Computed values

When the β-In0.25Al0.75GaO3/β-Al0.25In0.5Ga1.25O3 heterojunction (substrate: β-Al0.5In0.5GaO3(010)) is calculated with a dielectric-dependent hybrid + SOC (remark: this method failed a lab check: barrier for holes), the hole barrier from the first layer into the second is -0.0885 eV.
When InAs0.8125Sb0.1875/Cd0.75Mg0.25S0.5Se0.5 on InAs(110) is calculated with HSE06 + SOC, the hole barrier from the first layer into the second is 1.41 eV, the theoretical first layer's gap is 0.136 eV and the theoretical second layer's gap is 1.95 eV.